Relaxed structures from a DFT study of these cases:
- interstitial S in Co (Fm-3m); ferromagnetic
- a neutral Co vacancy in Co (Fm-3m); ferromagnetic
- S trapped at a vacancy in Co (Fm-3m); ferromagnetic
- S migration by the interstitial mechanism in Co (Fm-3m); ferromagnetic

They can include metastable forms, forms that only their symmetry keeps from distorting, and reference structures, such as a clean host or a free molecule. Many lattices were held, and may come from another functional. Learned potentials proposed many of the starting structures, and made any amorphous part.

A supercell (108 Co and 1 S atoms, net moment 178.6 μB), relaxed in RPBE:
109
Lattice="0 -10.6606 0 -10.6606 0 0 0 0 -10.6606" pbc="T T T"
S -8.88 -8.883 -8.883
Co -6.833 -8.884 -8.885
Co -3.553 -8.884 -8.884
Co -0.267 -8.884 -8.884
Co -5.293 -7.067 -8.884
Co -1.812 -7.068 -8.884
Co -8.885 -6.836 -8.885
Co -7.067 -5.294 -8.884
Co -3.553 -5.307 -8.884
Co -0.04 -5.294 -8.884
Co -8.883 -3.554 -8.884
Co -5.306 -3.554 -8.884
Co -1.801 -3.554 -8.884
Co -7.067 -1.813 -8.884
Co -3.553 -1.801 -8.884
Co -0.04 -1.813 -8.884
Co -8.884 -0.27 -8.884
Co -5.293 -0.041 -8.884
Co -1.812 -0.04 -8.884
Co -5.293 -8.884 -7.067
Co -1.812 -8.884 -7.068
Co -7.07 -7.071 -7.071
Co -3.553 -7.097 -7.097
Co -0.037 -7.071 -7.07
Co -8.884 -5.294 -7.067
Co -5.32 -5.321 -7.098
Co -1.787 -5.32 -7.098
Co -7.096 -3.554 -7.097
Co -3.553 -3.554 -7.097
Co -0.011 -3.554 -7.096
Co -8.883 -1.813 -7.067
Co -5.32 -1.787 -7.098
Co -1.787 -1.787 -7.098
Co -7.07 -0.037 -7.071
Co -3.553 -0.011 -7.097
Co -0.037 -0.037 -7.07
Co -8.885 -8.884 -6.836
Co -7.067 -8.884 -5.294
Co -3.553 -8.884 -5.307
Co -0.04 -8.884 -5.294
Co -8.883 -7.067 -5.294
Co -5.32 -7.098 -5.321
Co -1.787 -7.098 -5.32
Co -7.098 -5.321 -5.321
Co -3.553 -5.324 -5.324
Co -0.009 -5.321 -5.321
Co -8.883 -3.554 -5.307
Co -5.324 -3.554 -5.324
Co -1.783 -3.554 -5.324
Co -7.098 -1.787 -5.32
Co -3.553 -1.784 -5.324
Co -0.009 -1.788 -5.32
Co -8.883 -0.041 -5.294
Co -5.32 -0.009 -5.321
Co -1.787 -0.01 -5.32
Co -8.883 -8.884 -3.554
Co -5.306 -8.884 -3.554
Co -1.801 -8.884 -3.554
Co -7.096 -7.097 -3.554
Co -3.553 -7.098 -3.554
Co -0.011 -7.097 -3.554
Co -8.883 -5.307 -3.554
Co -5.324 -5.324 -3.554
Co -1.783 -5.324 -3.554
Co -7.097 -3.554 -3.554
Co -3.553 -3.554 -3.554
Co -0.01 -3.554 -3.554
Co -8.883 -1.801 -3.553
Co -5.324 -1.783 -3.554
Co -1.783 -1.784 -3.554
Co -7.096 -0.011 -3.554
Co -3.553 -0.01 -3.554
Co -0.011 -0.011 -3.554
Co -7.067 -8.884 -1.813
Co -3.553 -8.884 -1.801
Co -0.04 -8.884 -1.813
Co -8.883 -7.067 -1.813
Co -5.32 -7.098 -1.787
Co -1.787 -7.098 -1.787
Co -7.097 -5.32 -1.787
Co -3.553 -5.324 -1.784
Co -0.009 -5.32 -1.788
Co -8.883 -3.554 -1.801
Co -5.324 -3.554 -1.784
Co -1.783 -3.554 -1.784
Co -7.097 -1.787 -1.787
Co -3.553 -1.784 -1.784
Co -0.009 -1.788 -1.788
Co -8.883 -0.04 -1.813
Co -5.32 -0.01 -1.788
Co -1.787 -0.01 -1.788
Co -8.884 -8.884 -0.27
Co -5.293 -8.884 -0.041
Co -1.812 -8.884 -0.04
Co -7.07 -7.071 -0.037
Co -3.553 -7.097 -0.011
Co -0.037 -7.07 -0.037
Co -8.883 -5.294 -0.041
Co -5.32 -5.321 -0.009
Co -1.787 -5.32 -0.01
Co -7.096 -3.554 -0.011
Co -3.553 -3.554 -0.01
Co -0.011 -3.554 -0.011
Co -8.883 -1.813 -0.04
Co -5.32 -1.788 -0.009
Co -1.787 -1.788 -0.01
Co -7.069 -0.037 -0.037
Co -3.553 -0.011 -0.011
Co -0.036 -0.037 -0.037

A supercell (107 Co and 1 S atoms, net moment 181.3 μB), relaxed in RPBE:
108
Lattice="0 -10.6606 0 -10.6606 0 0 0 0 -10.6606" pbc="T T T"
S -0.001 -0.023 -10.652
Co -7.105 -8.881 -8.881
Co -3.556 -8.881 -8.881
Co 0 -8.858 -8.858
Co -8.881 -7.105 -8.881
Co -5.33 -7.105 -8.884
Co -1.78 -7.105 -8.881
Co -7.104 -5.331 -8.884
Co -3.556 -5.331 -8.884
Co 0 -5.331 -8.882
Co -8.881 -3.557 -8.881
Co -5.33 -3.557 -8.883
Co -1.78 -3.557 -8.881
Co -7.105 -1.781 -8.881
Co -3.556 -1.78 -8.881
Co 0 -1.804 -8.857
Co -8.857 0 -8.857
Co -5.33 -0.001 -8.882
Co -1.803 0 -8.858
Co -8.881 -8.881 -7.105
Co -5.33 -8.884 -7.105
Co -1.78 -8.881 -7.105
Co -7.106 -7.106 -7.106
Co -3.555 -7.106 -7.106
Co 0 -7.114 -7.114
Co -8.883 -5.331 -7.105
Co -5.33 -5.331 -7.108
Co -1.777 -5.331 -7.105
Co -7.106 -3.555 -7.106
Co -3.555 -3.555 -7.106
Co 0 -3.548 -7.113
Co -8.881 -1.781 -7.105
Co -5.33 -1.778 -7.105
Co -1.78 -1.781 -7.105
Co -7.113 -0.001 -7.113
Co -3.547 -0.001 -7.114
Co 0 0 -7.095
Co -7.105 -8.884 -5.331
Co -3.556 -8.884 -5.331
Co 0 -8.883 -5.33
Co -8.883 -7.105 -5.331
Co -5.33 -7.108 -5.331
Co -1.777 -7.105 -5.331
Co -7.107 -5.331 -5.331
Co -3.553 -5.331 -5.331
Co 0 -5.331 -5.331
Co -8.883 -3.557 -5.331
Co -5.33 -3.554 -5.331
Co -1.778 -3.557 -5.331
Co -7.104 -1.778 -5.33
Co -3.556 -1.778 -5.33
Co 0 -1.78 -5.33
Co -8.882 -0.001 -5.33
Co -5.33 -0.001 -5.331
Co -1.779 -0.001 -5.33
Co -8.88 -8.881 -3.557
Co -5.33 -8.884 -3.557
Co -1.78 -8.881 -3.557
Co -7.106 -7.106 -3.555
Co -3.555 -7.106 -3.555
Co -8.883 -5.331 -3.557
Co -5.33 -5.331 -3.553
Co -1.777 -5.331 -3.557
Co -7.106 -3.555 -3.555
Co -3.555 -3.555 -3.555
Co -8.881 -1.781 -3.557
Co -5.33 -1.778 -3.557
Co -1.78 -1.781 -3.556
Co 0 0 -3.565
Co 0 -7.114 -3.547
Co 0 -3.548 -3.547
Co -7.114 -0.001 -3.548
Co -3.547 -0.001 -3.547
Co -7.105 -8.881 -1.78
Co -3.556 -8.881 -1.78
Co 0 -8.858 -1.803
Co -8.881 -7.105 -1.781
Co -5.33 -7.105 -1.778
Co -1.78 -7.105 -1.78
Co -7.104 -5.331 -1.778
Co -3.556 -5.331 -1.778
Co 0 -5.331 -1.779
Co -8.881 -3.557 -1.78
Co -5.33 -3.557 -1.778
Co -1.78 -3.556 -1.78
Co -7.105 -1.781 -1.78
Co -3.556 -1.781 -1.78
Co 0 -1.803 -1.804
Co -8.857 0 -1.804
Co -5.33 -0.001 -1.779
Co -1.803 0 -1.803
Co -8.858 -8.858 -0.001
Co -5.33 -8.882 0
Co -1.802 -8.858 -0.001
Co -7.114 -7.114 0
Co -3.547 -7.114 0
Co 0 -7.097 0
Co -8.882 -5.331 0
Co -5.33 -5.331 0
Co -1.779 -5.331 0
Co 0 -3.567 -0.001
Co -7.113 -3.548 0
Co -3.547 -3.548 0
Co -8.857 -1.804 -0.001
Co -5.33 -1.78 0
Co -1.803 -1.803 -0.001
Co -7.096 0 -0.001
Co -3.565 0 0
